Computed values

W5Ir4Ni (110) in P4/mmm, 7.7 Å thick film
functional: HSE06
WF: 4.80 eV

NbTi5C6 in P-3m1, neutral O interstitial, 48-atom cell
functional: PBEsol
density of states N(E) averaged over approximately EF ± 0.4 eV: 0.218 states/eV per atom

SrCaPd6Ga in Cm
functional: HSE06
volume: 18.8 Å3/atom

TiMo3Si2C6 in P3m1, B substituting for C (site 5 of 6), 1 in 24
functional: r2SCAN+SOC
remark: doubtful: the cells may differ in a second way, such as a distortion that only some of them made, so their differences needn't come from the stated change
substitutional energy: 0.57 eV